DFT results

compound & method & q at EF = E_VBM + Eg/2 [e] \\
\hline
gallium adatom on a free-standing trigonal-prismatic (2H) MoS2 monolayer & r2SCAN+rVV10 & 1 \\